Calculated properties

Ba3Pb6As4S15 in #160 / r2SCAN+rVV10 / heat of formation: -0.91 eV per atom